crystal & space group & functional & remark & result \\
\hline
CaYSb & I4/mmm & r2SCAN+rVV10 & - & nearest-neighbour Y–Sb distance 3.07 angstrom; closest Ca–Ca contact distance 3.19 angstrom \\
Y$_2$TiRh$_4$As$_3$ & P$\bar{4}$m2 & DFT-r2SCAN & - & unscreened Drude plasma energy 2.10 eV; lowest plasmon frequency 17.20 eV; solar energy absorption of an opaque layer 51 %; T$_{lum}$ (film thickness 10 nm) 24 %; bandwidth of hyperbolic dispersion 0.00 eV; average interband ε₂ between 800 and 2500 nm 25 \\
Li4AgNp3Se8 & R-3m & DFT-r2SCAN & - & absolute local spin moment on Np including SOC 3.19 μ_B; total spin mag. moment incl. SO coupling 9.63 μB per formula unit \\
C$_7$H$_{13}$N$_3$O$_5$ & P2$_1$ & r2SCAN+rVV10 & - & b-axis electron effective mass 6.6 m0; m$_e$*[100] 20 m0 \\
Pd$_3$ScO$_6$ & Cmmm & DFT-HSE06 & - & calculated band gap 0.00 eV \\
Co$_2$RuZnC & P4/mmm & r2SCAN with spin–orbit coupling & - & magnetic anisotropy energy density -1.72 MJ/m³; magnetocrystalline energy -0.30 meV per magnetic atom \\
BaCuSn$_2$S$_4$ & Cmcm & DFT-r2SCAN & - & σ$_{abs}$/V for a small spherical nanoparticle in water at λ = 400–700 nm 5.6 μm²/μm³; σ$_{abs}$/V for a small spherical nanoparticle in water at λ = 700–1350 nm 5.9 μm²/μm³ \\
Nb$_4$In$_2$CN & P$\bar{3}$m1 & DFT-r2SCAN & - & zz component of the In electric-field-gradient tensor in its principal axis system -20.9 ×10²¹ V/m²; asymmetry parameter η of the In EFG tensor 0.00; In quadrupolar coupling magnitude 390 MHz; highest nuclear quadrupole resonance frequency of indium 65.0 MHz; zz component of the C electric-field-gradient tensor in its principal axis system 0.11 ×10²¹ V/m²; asymmetry parameter η of the C EFG tensor 0.00 \\
AgGaI$_4$ & I$\bar{4}$ & r2SCAN+rVV10 & - & atomic volume 38.3 Å³/atom \\
double perovskite Ca$_2$CrSbO$_6$ & - & r2SCAN+U & - & elastic constant C$_{46}$ -0.1 GPa \\
Sr$_2$MgPt$_3$Sn$_4$ & P$\bar{4}$m2 & DFT-r2SCAN & - & Sr 4d projected DOS at the Fermi level (states/eV per Sr atom) 0.41; Pt 5d projected DOS at the Fermi level (states/eV per Pt atom) 0.30; Sn 5s projected DOS at the Fermi level (states/eV per Sn atom) 0.046; Sn 5p projected DOS at the Fermi level (states/eV per Sn atom) 0.52 \\
SrAgSi & P$\bar{6}$m2 & DFT-r2SCAN & - & unscreened Drude plasma energy 4.71 eV; smallest principal value of unscreened ħω_p 3.26 eV; lowest plasmon frequency 3.18 eV; width of the transparent region above the plasmon frequency 0.00 eV; localized surface plasmon resonance quality factor −ε$_1$/ε$_2$ at 633 nm 0.30; solar energy absorption of an opaque layer 45 % \\
Ca$_2$AuIn$_8$ & P4/mmm & DFT-r2SCAN & - & calculated band gap with SOC 0.00 eV \\
Ca$_4$AgAu$_3$ & Pmm2 & DFT-r2SCAN & - & unscreened Drude plasma energy 4.56 eV; smallest principal value of unscreened ħω_p 3.96 eV; lowest plasmon frequency 8.17 eV; localized surface plasmon resonance quality factor −ε$_1$/ε$_2$ at 633 nm 0.63; solar energy absorption of an opaque layer 36 %; T$_{lum}$ (film thickness 10 nm) 45 % \\
CuAu$_4$Ge & C2/m & DFT-r2SCAN & - & atomic volume 17.5 Å³/atom \\
La5Ga2 & Ibam & DFT-r2SCAN & - & heat of formation -0.39 eV/atom \\
TiRuPtZn & F$\bar{4}$3m & DFT-r2SCAN & - & ε$_2$^inter(3 eV) 32; ε$_2$^inter(5 eV) 9.4 \\
Cs$_4$InCl$_5$ & I4 & r2SCAN+rVV10 & - & effective hole mass parallel to the ab plane 29 m0; hole mass parallel to the c-axis 0.70 m0 \\
Sc$_2$BiAs & P6$_3$/mmc & DFT-r2SCAN & - & plasma frequency 2.68 eV; Fermi-surface rms average of v$_F$ 5.33 ×10⁵ m/s; ρ$_0$ × λ 38.0 ×10⁻¹⁶ Ω m²; minimum unscreened plasma frequency 2.14 eV; max. plasma freq. 2.91 eV; ρ$_{0λ}$ along the best axis 32.5 ×10⁻¹⁶ Ω m² \\
CsPb$_3$Br$_7$ & C2/m & r2SCAN+rVV10 & - & elastic constant C$_{44}$ 11.7 GPa; elastic constant C$_{55}$ 12.5 GPa; elastic constant C$_{66}$ 7.3 GPa; elastic constant C$_{15}$ 5.7 GPa; elastic constant C$_{25}$ 9.4 GPa; elastic constant C$_{35}$ 1.3 GPa \\
LaY$_5$Al$_4$ & P4/mmm & DFT-r2SCAN & - & bulk resistivity times mean free path along the axis where the product is largest 49.2 ×10⁻¹⁶ Ω m² \\
Ni$_2$GaSeS$_2$ & P1 & DFT-r2SCAN & - & per-atom electron population of the occupied Ni(3d) states 8.6; band center ε_3d − E$_{VBM}$ of occupied Ni states -2.36 eV; per-atom electron population of the occupied Ga(4s) states 1.0; band center ε_4s − E$_{VBM}$ of occupied Ga states -8.38 eV; per-atom electron population of the occupied Ga(4p) states 1.7; per-atom electron population of the occupied Se(4p) states 4.5 \\
WFe$_5$ & P4/mmm & DFT-r2SCAN & - & net magnetization 1.94 Bohr magnetons per atom \\
Zr$_{10}$Ge$_7$ & P$\bar{3}$1m & DFT-r2SCAN & - & unscreened Drude plasma energy 2.47 eV; smallest principal value of unscreened ħω_p 1.77 eV; lowest plasmon frequency 17.78 eV; solar energy absorption of an opaque layer 49 %; T$_{lum}$ (film thickness 10 nm) 27 %; bandwidth of hyperbolic dispersion 0.00 eV \\
BaYGa$_3$O$_7$ & Cmm2 & DFT-r2SCAN & - & b-axis electron effective mass 0.38 m0; electron m* (∥ c) 0.40 m0; m$_e$*[100] 0.41 m0 \\
Y$_3$BBi & Pm$\bar{3}$m & r2SCAN+rVV10 & - & wavelength of the dip in R(λ) 480 nm; reflectivity at the dip wavelength 37 % \\
CaMgAu$_6$ & P4/mmm & DFT-r2SCAN & - & heat of formation -0.44 eV/atom \\
NiPd$_3$ & Pmm2 & DFT-r2SCAN & - & ε$_2$^inter(3 eV) 12; ε$_2$^inter(5 eV) 5.4 \\
La$_2$RhGe$_2$ & C2/m & DFT-r2SCAN & - & closest Ge–Ge contact distance 2.51 angstrom; nearest-neighbour Rh–Ge distance 2.54 angstrom; nearest-neighbour La–Rh distance 2.97 angstrom; nearest-neighbour La–Ge distance 3.09 angstrom \\
Sc4NiPt3 & Pmmm & DFT-r2SCAN & metallic, and in good metals electrons carry most of the heat & K/G 3.06; speed of longitudinal sound waves 4.52 km/s; transverse acoustic velocity 2.16 km/s; average speed of sound 2.43 km/s; Debye characteristic temperature 280 K; minimum phonon thermal conductivity 0.74 W/m-K \\
Y$_2$AgIn$_3$ & P3m1 & DFT-r2SCAN & - & per-atom electron population of the occupied Y(4d) states 2.1; band center ε_4d − E$_F$ of occupied Y states -2.11 eV; per-atom electron population of the occupied Ag(4d) states 9.7; band center ε_4d − E$_F$ of occupied Ag states -5.16 eV; per-atom electron population of the occupied In(5s) states 1.1; band center ε_5s − E$_F$ of occupied In states -6.20 eV \\
Pt$_2$Cm$_2$O$_7$ & Fd$\bar{3}$m & DFT-r2SCAN & - & energy above the hull (EAH) 0.0 meV/atom; atomization energy per atom 5.59 eV/atom; ρ 11.81 g cm⁻³; net magnetisation 0.00 μB per formula unit; formation energy E$_f$ calculated with spin–orbit coupling (SOC) -2.063 eV/atom \\